First-principles data

amorphous SiO₂ after drying, with 1.4 free OH/nm² and exposed, strained Si centers, C atom (bonded to H and 2 C; C-C 1.37 to 1.44 Å) of intact adsorbed MgCp2, adsorbed at an areal density of 0.69/nm²; PBEsol ΔSCF on r²SCAN+rVV10 geometries (remark: its lab check passed, but had no case like this; one small patch, and a learned potential made the glass; the surface is metastable, as it has a lower form; partly dissociated, with a bond stretched by over 18%; at best metastable, as a reacted form is lower); C 1s core-level binding energy (CLBE, from the surface's pre-adsorption vacuum level, aligned to one measured peak) 291.29 eV
Zn₄SeS₃ [P4̄3m], Ce dopant on a Zn site (Ce(Zn)), atomically ordered alloy; r²SCAN with HSE06 band edges (remark: less sure for a partly filled d or f shell; the host's gap may be too narrow; not checked against measurements); E(+1/0) - E_VBM 2.80 eV; donor ionization energy (+1/0) 0.23 eV